the reaction NbH3Cp2(g) + 2 SiHCl3(g) + 11/6 H2(g) → NbSi2(s) + CpH(g) + 5/3 CH3CCH(g) + 6 HCl(g); ωB97M-V with measured sublimation enthalpies and rev-vdW-DF2's formation energy of the solid (remark: this method missed its lab check); heat of reaction at 298 K (ΔH) 5.58 eV
reaction Pt(CH3)2(cod)(g) + SiH4(g) → PtSi(s) + 5 C2H2(g) + 6 H2(g), cod: 1,5-cyclooctadiene; ωB97M-V with measured sublimation enthalpies and rev-vdW-DF2's formation energy of the solid (remark: this method missed its lab check); heat of reaction at 298 K (ΔH) 9.22 eV